Q: What does PET-OMat-S (machine-learned potential) give for Ta2O5 [Pmmn, #59] (+1.5% biaxial strain in the (001) plane)?
A: The energy relative to the unstrained cell is 10.32 meV/atom and the mean in-plane stress, positive in tension is 7.603 GPa.

Q: What does DFT (PBE) give for Al3Mg [Cmmm, #65] (+3% biaxial strain in the (001) plane) (remark: doubtful)?
A: The energy relative to the unstrained cell is 8.344 meV/atom.

Task: estimate the DFT (PBEsol) result for ordered Ga0.5Al0.5As [P3m1, #156] (+1% biaxial strain in the (0001) plane).
Answer: energy relative to the unstrained cell 2.193 meV/atom and mean in-plane stress, positive in tension 1.558 GPa

Q: What does PET-OMat-S+D3(BJ) (machine-learned potential) give for ordered In0.75Al0.25Sb [Cm, #8] (+1% biaxial strain in the (010) plane)?
A: The energy relative to the unstrained cell is 1.717 meV/atom and the mean in-plane stress, positive in tension is 0.797 GPa.

Task: estimate the DFT (r2SCAN) result for Y6InAlN8 [C2/m] (-0.75% uniaxial strain along [100]).
Answer: energy relative to the unstrained cell 0.747 meV/atom and uniaxial stress, positive in tension -2.341 GPa

Task: estimate the DFT (r2SCAN) result for K2SeBr6 [Fm-3m] (+2% uniaxial strain along [111]).
Answer: energy relative to the unstrained cell 0.849 meV/atom and uniaxial stress, positive in tension 0.442 GPa

Task: estimate the GFN1-xTB (tight binding) result for ordered Ge0.125Si0.875 [I-42m, #121] (-1.5% biaxial strain in the (001) plane, other dimensions held).
Answer: energy relative to the unstrained cell 6.137 meV/atom and mean in-plane stress, positive in tension -3.065 GPa

Task: estimate the PET-MAD-S 1.6 (machine-learned potential) result for ordered Ge0.875Si0.125 [Pmm2, #25] (+1.5% biaxial strain in the (100) plane).
Answer: energy relative to the unstrained cell 4.162 meV/atom and mean in-plane stress, positive in tension 1.959 GPa